Simulation summary

ωB97X-D3(BJ) run on gaseous As(SMe)3⁺, doublet, cation of: tris(methanethiolato)arsine finished: r(As-S) (center to ligand) = 2.157 Å, angle subtended at As by two S atoms = 107 deg